Sc3Ag3Te2Se4 in C2/m, No. 12 was studied in PET-MAD-S 1.6+D3(BJ) (machine-learned potential), where its transverse sound velocity v_t of the polycrystalline aggregate equals 1.906 km s⁻¹ and its Debye temperature derived from elastic moduli equals 224.4 K.
NaLiH6Si4O12 in Cc, No. 9 was studied in MACE-MPA-0 (machine-learned potential), where its transverse sound velocity v_t of the polycrystalline aggregate equals 3.612 km s⁻¹ and its Debye temperature derived from elastic moduli equals 535.1 K.
Within PBEsol, CaAlGeO4F in C2/c, No. 15 is found to have a transverse sound velocity v_t of the polycrystalline aggregate of 3.836 km s⁻¹ and a Debye temperature derived from elastic moduli of 565.1 K.
In2Al3P4Sb in Cm, No. 8 was studied in PBEsol, where its transverse sound velocity v_t of the polycrystalline aggregate equals 3.037 km s⁻¹ and its Debye temperature derived from elastic moduli equals 350.6 K.
Within SevenNet-l3i5 (machine-learned potential), Ag2Sn2Si3GeTe8 in C2/m, No. 12 is found to have a transverse sound velocity v_t of the polycrystalline aggregate of 1.919 km s⁻¹ and a Debye temperature derived from elastic moduli of 211.8 K.
ZrTi2N3 in P-62c was studied in MACE-MPA-0 (machine-learned potential), where its transverse sound velocity v_t of the polycrystalline aggregate equals 4.300 km s⁻¹ and its Debye temperature derived from elastic moduli equals 633.3 K.
Within PET-OMat-S (machine-learned potential), NiPt3Ag2Cu2Al8 in Fmm2, No. 42 is found to have a transverse sound velocity v_t of the polycrystalline aggregate of 2.132 km s⁻¹ and a Debye temperature derived from elastic moduli of 290.3 K.
Ru4NiPt3Al8 in I4/mmm, No. 139 was studied in SevenNet-l3i5 (machine-learned potential), where its transverse sound velocity v_t of the polycrystalline aggregate equals 2.076 km s⁻¹ and its Debye temperature derived from elastic moduli equals 292.4 K.